Simulation summary

| Compound | Space group | Case | Functional | Remark | Work function φ [eV] |
|---|---|---|---|---|---|
| RuIr₅ | Cmmm, #65 | (100) surface plane, 3.8 Å thin film | r2SCAN | - | 5.64 |
| YNiGa | Pnma | (010) surface, 6.4 Å film | HSE06 | - | 3.89 |
| rock-salt YS | Fm-3m | (001) surface, 16.4 Å film | HSE06 | - | 2.18 |
| TiVN | P4/nmm, #129 | (100) surface plane, 7.5 Å thin film | BEEF-vdW | - | 3.66 |
| GdPdSb | - | (10-10) film, about 8 Å thick, with Pt for the outermost Pd | HSE03 | - | 4.38 |
| Rh₃Si | I4/mcm, #140 | (101) surface plane, 10.8 Å thin film | MS1 | - | 4.79 |
| CuAl₈ | - | (100) film, slab thickness ca. 8 Å, Miller indices {110} in the underlying cubic lattice, Ga substitution at the outermost Al positions | LDA | - | 4.08 |
| Au₆CuAl₂ | Fmmm, #69 | (001) surface plane, 12.4 Å thin film | r2SCAN | - | 4.82 |
| Ag₂CuSnTe₄ | I-42m, #121 | (100) surface plane, 6.1 Å thin film | LDA | doubtful | 5.11 |
| WNi2 | Immm | (110) surface, 6.4 Å film | HSE06 | - | 5.02 |
| BaFe₂Si₂ | I4/mmm, #139 | (100) surface plane, 8.1 Å thin film | HSE06 | doubtful | 3.26 |
| TiRuCoAl | F-43m, #216 | (110) surface plane, 6.3 Å thin film | PBEsol | - | 4.58 |
| Ni₂AuSn₂Sb₂ | R-3m, #166 | (10-11) surface plane, 11.0 Å thin film | PBEsol | - | 4.34 |
| Ni₂AlP | P2₁/c, #14 | (001) surface plane, 7.8 Å thin film | LDA | - | 4.71 |
| ZrAuZn2 | - | (110) film, about 9 Å thick | HSE06 | - | 4.25 |
| Sc₃Pt₂Sn₃ | P-62m, #189 | (10-10) surface plane, 19.3 Å thin film | SOGGA | - | 3.84 |